Simulation summary

We ran PBEsol on LiSrMgSiN3 (C2/m) and found that its hole mass (harmonic mean over directions) is 1.733 m_e, its shear modulus (Hill average) is 70.24 GPa, its Young's modulus (Hill average) is 171.9 GPa, its highest zone-centre vibration of the computed cell is 894.9 cm⁻¹, its Poisson's ratio (Hill average) is 0.224 and its longitudinal speed of sound in a polycrystal is 7.357 km/s.